Calculated properties

r²SCAN run on LaAlI6 [P-1] finished: ρ = 3.90 g cm⁻³, energy relative to competing phases = 9 meV atom⁻¹, cohesive energy = 3.16 eV atom⁻¹
r²SCAN run on InGaTa4Te4 [Pbam] finished: ρ = 8.69 g cm⁻³, energy relative to competing phases = 28 meV atom⁻¹, cohesive energy = 4.99 eV atom⁻¹, density of states at the Fermi level = 0.28 per eV per atom
r²SCAN run on ZnGaAlO4 [Imma] finished: ρ = 5.44 g cm⁻³, energy relative to competing phases = 8 meV atom⁻¹, cohesive energy = 5.20 eV atom⁻¹
r²SCAN run on BiScO3 [R-3] finished: ρ = 6.20 g cm⁻³, energy relative to competing phases = 68 meV atom⁻¹, cohesive energy = 5.47 eV atom⁻¹
r²SCAN+U+rVV10 run on TlFe(CO3)(TeO3) [P1] finished: ρ = 5.38 g cm⁻³, energy relative to competing phases = 67 meV atom⁻¹
r²SCAN+U run on BaMnP2O7 [P-1] finished: ρ = 4.16 g cm⁻³, energy relative to competing phases = -7 meV atom⁻¹
r²SCAN run on Fe2Ge2Si [P4/mmm] finished: ρ = 7.58 g cm⁻³, energy relative to competing phases = 158 meV atom⁻¹, cohesive energy = 4.33 eV atom⁻¹, density of states at the Fermi level = 0.12 per eV per atom
r²SCAN run on Ba2PbTiO6 [Fm-3m] finished: ρ = 7.35 g cm⁻³, energy relative to competing phases = 5 meV atom⁻¹, cohesive energy = 5.52 eV atom⁻¹
r²SCAN run on LaBe3N3 [Pm-3n] finished: ρ = 5.45 g cm⁻³, cohesive energy = 5.41 eV atom⁻¹
r²SCAN run on Ba8Ga4HfTiTe2O24 [R-3m] finished: ρ = 6.88 g cm⁻³, energy relative to competing phases = 9 meV atom⁻¹, cohesive energy = 5.43 eV atom⁻¹
r²SCAN+rVV10 run on TaWN [P4/nmm] finished: ρ = 16.99 g cm⁻³, energy relative to competing phases = 70 meV atom⁻¹, cohesive energy = 8.06 eV atom⁻¹, density of states at the Fermi level = 0.22 per eV per atom
r²SCAN run on MgBeP4O12 [C2221] finished: ρ = 2.51 g cm⁻³, energy relative to competing phases = 40 meV atom⁻¹, cohesive energy = 5.46 eV atom⁻¹
r²SCAN run on CaLaAl3O7 [P21] finished: ρ = 3.93 g cm⁻³, energy relative to competing phases = 10 meV atom⁻¹, cohesive energy = 6.49 eV atom⁻¹
r²SCAN run on LaMn2AsN [Cmcm] finished: ρ = 6.77 g cm⁻³, energy relative to competing phases = 15 meV atom⁻¹, cohesive energy = 4.63 eV atom⁻¹, density of states at the Fermi level = 0.41 per eV per atom
r²SCAN+U run on SrMn4(PO4)6 [C2] finished: ρ = 3.30 g cm⁻³, energy relative to competing phases = 87 meV atom⁻¹
r²SCAN run on Mn3ScN4 [Pm-3m] finished: ρ = 5.60 g cm⁻³, cohesive energy = 5.05 eV atom⁻¹, density of states at the Fermi level = 0.243 per eV per atom
r²SCAN run on LaCrTeO6 [P-31c] finished: ρ = 5.71 g cm⁻³, energy relative to competing phases = -32 meV atom⁻¹, cohesive energy = 5.32 eV atom⁻¹
r²SCAN+U run on Y3MoO6 [R-3] finished: ρ = 5.35 g cm⁻³, energy relative to competing phases = -6 meV atom⁻¹
r²SCAN run on Pt6InGa5 [Pmmn] finished: ρ = 13.00 g cm⁻³, energy relative to competing phases = 4 meV atom⁻¹, cohesive energy = 4.92 eV atom⁻¹, density of states at the Fermi level = 0.28 per eV per atom
r²SCAN run on Li5Ni2Co3O10 [P-1] finished: ρ = 5.01 g cm⁻³, energy relative to competing phases = 5 meV atom⁻¹, cohesive energy = 4.66 eV atom⁻¹
r²SCAN run on Mn3Co20B6 [Fm-3m] finished: ρ = 8.23 g cm⁻³, energy relative to competing phases = 44 meV atom⁻¹, cohesive energy = 5.01 eV atom⁻¹, density of states at the Fermi level = 0.75 per eV per atom
r²SCAN run on Sn3O4 [P42/mbc] finished: ρ = 5.95 g cm⁻³, cohesive energy = 4.59 eV atom⁻¹
r²SCAN run on wurtzite BeS [P63mc] finished: ρ = 2.36 g cm⁻³, energy relative to competing phases = 8 meV atom⁻¹, cohesive energy = 4.59 eV atom⁻¹ [measured: BeS (F-43m): cohesive energy = 199.7 kcal/mol, or 4.33 eV per atom; BeS (ZnS type, F-43m): density = 2.36 g/cm³]
r²SCAN+rVV10 run on enargite-type Cu3PS4 finished: ρ = 4.29 g cm⁻³, energy relative to competing phases = -70 meV atom⁻¹, cohesive energy = 3.91 eV atom⁻¹
r²SCAN+U run on low-temperature 4H-SrMnO3 finished: ρ = 5.42 g cm⁻³, energy relative to competing phases = -31 meV atom⁻¹
r²SCAN run on Ba7MgIr8F48 [P-1] finished: ρ = 6.30 g cm⁻³, energy relative to competing phases = 38 meV atom⁻¹, cohesive energy = 4.46 eV atom⁻¹
r²SCAN run on LuYAl2O6 [Pmc21] finished: ρ = 6.83 g cm⁻³, energy relative to competing phases = 8 meV atom⁻¹, cohesive energy = 6.87 eV atom⁻¹
r²SCAN run on Zr3Ta8C7 [R-3m], NSP calculation finished: ρ = 12.17 g cm⁻³, cohesive energy = 8.12 eV atom⁻¹, density of states at the Fermi level = 0.417 per eV per atom
r²SCAN run on NaPaO3 [R3c] finished: ρ = 6.81 g cm⁻³, cohesive energy = 6.50 eV atom⁻¹
vdW-DF-cx run on V2Mo3Te10 [C2/m] finished: ρ = 7.61 g cm⁻³, energy relative to competing phases = 16 meV atom⁻¹, density of states at the Fermi level = 0.35 per eV per atom
GGA-PBEsol run on La3Mg3Ni2Ag [P-62m] finished: ρ = 5.86 g cm⁻³, density of states at the Fermi level = 0.76 per eV per atom
r²SCAN+U run on V2Si4O13 [C2] finished: ρ = 2.38 g cm⁻³, energy relative to competing phases = 39 meV atom⁻¹